Calculations on interstitial H at the coincidence interface of B20 CoSi(001) with Ti-terminated TiN(111) (areal solute density 1/1.15 nm⁻², commensurate 6:15 surface cells, θ = 0°, ε(TiN) = 1.5%, -2.4%) with DFT-PBEsol (remark: not checked against measurements; an idealized interface, with no sites tried inside the TiN; the interface was relaxed in a higher electronic state) yield a segregation energy from an interstitial site in bulk CoSi (negative if bound) (most stable site) of -0.98 eV.